DFT results

BaBi2Rh2 (space group P21/m) | r²SCAN+rVV10 | density of states at the Fermi level: 0.55 per eV per atom
Al5LiY6 (space group Cmmm) | r2SCAN meta-GGA | Y 4d partial density of states at the Fermi level per eV per Y atom: 0.60 | Al 3p partial density of states at the Fermi level per eV per Al atom: 0.17
Ba2AgAs (space group R-3m) | r²SCAN+rVV10 | Pugh ratio (K/G): 1.84 | longitudinal acoustic velocity: 2.88 km s⁻¹ | shear sound velocity: 1.62 km s⁻¹ | mean sound velocity vm: 1.80 km s⁻¹ | ΘD: 158 K | amorphous limit of the lattice thermal conductivity: 0.30 W/mK
AgBaLaSTe2 (space group Cmcm) | r²SCAN+rVV10 | me* (DOS): 0.58 m_e | effective density of states for electrons at room temperature: 1.1e+19 per cm³ | energy separation to the next conduction band: 0.38 eV | hole effective mass: 0.84 m_e | density of states effective mass of holes: 1.5 m_e | 300 K effective density of valence-band states NV: 4.4e+19 per cm³
Mg3Pd3Sn (space group Cmmm) | r2SCAN meta-GGA | optical reflectivity R at 450 nm: 37 % | optical reflectivity R at 550 nm: 60 % | optical reflectivity R at 633 nm: 71 % | optical reflectivity R at 650 nm: 72 %
AuIn2PdSr (space group P4/nmm) | r2SCAN meta-GGA | mean Bader charge on strontium atoms: 1.46 e | mean Bader charge on palladium atoms: -0.81 e | mean Bader charge on gold atoms: -1.27 e | mean Bader charge on indium atoms: 0.31 e
barium hexagallate (space group P63mc) | HSE06 hybrid DFT | computed lowest direct bandgap: 4.11 eV | computed electronic band gap Eg with SOC included: 4.09 eV
Br2I4Rb2Th (space group C2/m) | r²SCAN+rVV10 | mh* along b: 0.69 m_e | hole effective mass along the c axis: 1.1 m_e | hole effective mass perpendicular to the bc plane: 18 m_e
P2SY3 (space group Immm) | r2SCAN meta-GGA | incompressibility: 93 GPa
AgCl6K2Y (space group P21/c) | r²SCAN+rVV10 | CBM effective mass: 0.99 m_e
CuGeTi (space group I4/mmm) | r2SCAN meta-GGA | incompressibility: 146 GPa
Au2LaZn6 (space group P4/mmm) | r2SCAN meta-GGA | optical reflectivity R at 450 nm: 68 % | optical reflectivity R at 550 nm: 72 % | optical reflectivity R at 633 nm: 64 % | optical reflectivity R at 650 nm: 62 %
4H-SiC (space group P63mc) | r2SCAN meta-GGA | average volume of silicon atoms by Bader partitioning: 4.3 Å³ | average volume of carbon atoms by Bader partitioning: 16.4 Å³
MnTe2Zr6 (space group P-62m) | r2SCAN meta-GGA | magnitude of the spin contribution to the manganese magnetic moment in the presence of SOC: 2.79 μB | net spin moment with SOC: 2.61 μB per formula unit
BaGa2MgZn2 (space group P-3m1) | r2SCAN meta-GGA | per-atom electron population of the occupied Ba(5p) states: 6.0 | EF-referenced center of mass of the occupied Ba 5p partial DOS: -13.68 eV | per-atom electron population of the occupied Zn(3d) states: 10 | EF-referenced center of mass of the occupied Zn 3d partial DOS: -7.58 eV | per-atom electron population of the occupied Ga(4s) states: 1.6 | EF-referenced center of mass of the occupied Ga 4s partial DOS: -6.31 eV
ClGaY (space group P-3m1) | r²SCAN+rVV10 | mean atomic volume: 23.9 Å^3/atom